Computed values

tetragonal LiLaPdGe2 (I-4m2, tetragonal) by r2SCAN meta-GGA → electronic density of states at the Fermi level N(E_F) 0.40 per eV per atom
tetragonal VPt8 (I4/mmm, tetragonal) by r2SCAN meta-GGA → electronic density of states at the Fermi level N(E_F) 1.00 per eV per atom
Ba5Ag2AuO (Cmc21) by r2SCAN meta-GGA → electronic density of states at the Fermi level N(E_F) 0.63 per eV per atom
TaNb2Ir (Ama2) by r2SCAN meta-GGA → electronic density of states at the Fermi level N(E_F) 0.44 per eV per atom